| Formula | System | Functional | Remark | Result |
|---|---|---|---|---|
| amorphous SiCN:H dielectric whose H atomic fraction is 39% (represented by Si₃₆N₂₂C₂₈H₅₄) | reaction Si-H + H2 → Si-H + H2 of one molecule with one Si-H bond, at one 1.48 Å bond picked for a low transition state, with the attacked Si bonded to 1 H and 3 C, and the leaving H to 1 Si | PBE0-D3(BJ) on r2SCAN+rVV10 geometries | the same calculation in r2SCAN+rVV10 missed its lab check on reaction energies; the glass is a bond-switching model; an exchange, so it measures only a rearrangement of the glass | energy of reaction (referenced to the free gas and pristine glass, with the byproduct desorbed to the gas phase, negative when favorable) 0.00 eV |
| SiCl₂N(C(CH₃)(NCH(CH₃)₂))(CH(CH₃)₂)* → iPr-amd* + SiCl₂* on the Co/Si-terminated CoSi(100) surface | iPr-amd: N,N'-diisopropylacetamidinate | RPBE//rev-vdW-DF2 | not checked against measurements | reaction energy with each species adsorbed separately -0.46 eV |
| reaction Ir(CH₂CHCH₂)₃* + O* → Ir(CH₂CHCH₂)₂(CH₂CHCH)* + OH* on the Ir(111) surface | - | optB88-vdW//rev-vdW-DF2 | this method puts whole depositions too far uphill | reaction energy with each species adsorbed separately -2.32 eV |
| a-SiO₂ slab with 4.1 surface OH per nm² | reaction O-H* + HfCl4 → O-HfCl3* + HCl at a full inhibitor layer of bis(dimethylamino)dimethylsilane (bound by SiMe2(NMe2)2 + H* → SiC4H12N* + C2H7N; 2.1 per nm²), 1.45 nm² cell | rev-vdW-DF2//r2SCAN+rVV10 | not checked against measurements; one patch of a glass that a learned potential made; the slab has a lower form | ΔE_rxn (separated reactants → adsorbed products) -0.54 eV; reaction energy from the separated reactants to the separated products -0.17 eV |
| elementary step CH₃CCH₂* → CH₂CCH₂* + H* at the Al/Ir-terminated (110) surface of IrAl | - | optB88-vdW//rev-vdW-DF2 | not checked against measurements | reaction energy with each species adsorbed separately -0.07 eV |
| the reaction CHCN* → CH* + CN* on Mo(110) | - | r2SCAN+rVV10//rev-vdW-DF2 | not checked against measurements | reaction energy with each species adsorbed separately -1.07 eV |
| a-HfO₂ slab with 6.7 surface OH per nm² | reaction O-H* + MoCl5 → O-MoCl4* + HCl at a full inhibitor layer of butylphosphonic acid (bound by BuPO3H2 + OH* → PC4H10O3* + H2O; 3.3 per nm²), less one molecule per cell,, 1.19 nm² cell | HSE06-D3(BJ)//r2SCAN+rVV10 | not checked against measurements; a product has no bond to the surface, and might desorb; one patch of a glass that a learned potential made | ΔE_rxn (separated reactants → adsorbed products) -2.03 eV |
| CH₃C(CH)O(a) → CH₃C(C)O(a) + H(a) on the Cu(111) facet | - | optB88-vdW//rev-vdW-DF2 | not checked against measurements | reaction energy with each species adsorbed separately 0.87 eV |
| reaction CH₃N(C)CH₂CH(CH₃)O* + O* → CH₃N(C)CH₂CH(CH₂)O* + OH* on the Ni(111) surface | - | RPBE//rev-vdW-DF2 | not checked against measurements | reaction energy with each species adsorbed separately 1.00 eV |
| Si(100) 2×1 with both atoms of every dimer bearing one F | etch step (*Ge)2SiF2 + F(g) → (*Ge)SiF3 + *Ge• (F• breaking the Si-Ge back bond, from the Si side; once the site has reacted with 1 F2; Ge in place of two of the site's Si neighbours), 1.18 nm² cell | HSE06-D3(BJ)//r2SCAN+rVV10 with a ωB97M-V cluster correction | not checked against measurements; the path was followed in a higher electronic state | energy of reaction, separated reactants to product -4.14 eV |
| the reaction CH3CH2C(O)CHCHCHCH* + O* → CH3CHC(O)CHCHCHCH* + OH* on Rh(111) | - | r2SCAN+rVV10//rev-vdW-DF2 | not checked against measurements; the slab's lower magnetic state isn't used | reaction energy with each species adsorbed separately -0.29 eV |
| reaction Ti(cyclo[CCHCHCHCHCH])(C6H6)* → Ti(C6H6)* + cyclo[CCHCHCHCHCH]* on Si-terminated C54-TiSi2(111) | - | optB88-vdW//rev-vdW-DF2 | this method puts whole depositions too far uphill | reaction energy with each species adsorbed separately -0.93 eV |
| the reaction Al(iPr-amd)I* → Al(iPr-amd)* + I* on Al-terminated θ-CuAl2(001) | iPr-amd: N,N'-diisopropylacetamidinate | optB88-vdW//rev-vdW-DF2 | this method puts whole depositions too far uphill | reaction energy with each species adsorbed separately 0.37 eV |
| SiH₄(a) + F(a) → SiH₃(a) + HF(a) on Mo₃Si(110) (Si-terminated) | - | optB88-vdW//rev-vdW-DF2 | not checked against measurements | reaction energy with each species adsorbed separately 1.30 eV |
| reaction Ir(CH₂CHCH₂)(CO)₃(a) → Ir(CH₂CHCH)(CO)₃(a) + H(a) on IrSi(011), Si termination, b < a < c axis convention | - | RPBE//rev-vdW-DF2 | this method puts whole depositions too far uphill | reaction energy with each species adsorbed separately 0.42 eV |
| Ru(101̄5) surface reaction Cp + O → cyclo[CCHCHCHCH] + OH (all species adsorbed) | - | optB88-vdW//rev-vdW-DF2 | not checked against measurements | reaction energy with each species adsorbed separately 0.17 eV |
| the reaction Ti(CH3)2Cl2* → Ti(CH3)Cl2* + CH3* on Al-terminated γ-TiAl(110) | - | optB88-vdW//rev-vdW-DF2 | this method puts whole depositions too far uphill | reaction energy with each species adsorbed separately 0.36 eV |
| adsorbed-state dissociation Ni(CH₃C(O)CC(CH₃)O)* → Ni* + CH₃C(O)CC(CH₃)O* on NiAl(110) terminated by both Al and Ni | - | optB88-vdW//rev-vdW-DF2 | this method puts whole depositions too far uphill | reaction energy with each species adsorbed separately 0.17 eV |
| reaction Al(CH3)* → Al* + CH3* on Al/Sc-terminated Al3Sc(111) precovered with 13.8 Al per nm² | 1.16 nm² cell | optB88-vdW//rev-vdW-DF2 | this method puts whole depositions too far uphill | reaction energy with each species adsorbed separately 0.39 eV |
| elementary step CHNH₂* → CNH₂* + H* at the Ni/Si-terminated (111) surface of NiSi | - | optB88-vdW//rev-vdW-DF2 | not checked against measurements | reaction energy with each species adsorbed separately 0.32 eV |
| SiF₂N(CH₃)₂* → SiFN(CH₃)₂* + F* on the Si-terminated NbSi₂(101̄2) surface | - | r2SCAN+rVV10//rev-vdW-DF2 | not checked against measurements | reaction energy with each species adsorbed separately 0.50 eV |
| reaction Sc(Me-amd)* + H* → Sc* + HMe-amd* on Sc/Si-terminated ScSi(010) (axes c < a < b) | HMe-amd: N,N'-dimethylacetamidine, Me-amd: N,N'-dimethylacetamidinate | optB88-vdW//rev-vdW-DF2 | this method puts whole depositions too far uphill; the program warned about an electronic state | reaction energy with each species adsorbed separately 2.29 eV |
| amorphous-phase HfAl₂O₅ | reaction Al-O + H2O → Al-OH + H-O of one molecule with one Al-O bond, mean over 3 typical bonds | PBE0-D3(BJ) on r2SCAN+rVV10 geometries | the same calculation in r2SCAN+rVV10 missed its lab check on reaction energies; a learned potential made the glass; the search is unsure in glasses with a metal; many such bonds gave no path; at some sites the attacked bond doesn't fully break; at some sites it includes a lasting rearrangement of the glass | Δ_rE relative to the infinitely separated molecule and glass, negative if exoergic 0.48 eV |
| elementary step CH₃CH(CH₃)CH₃* → CH₃CH(CH₂)CH₃* + H* at the Al/Rh-terminated (110) surface of RhAl | - | r2SCAN+rVV10//rev-vdW-DF2 | not checked against measurements | reaction energy with each species adsorbed separately 0.35 eV |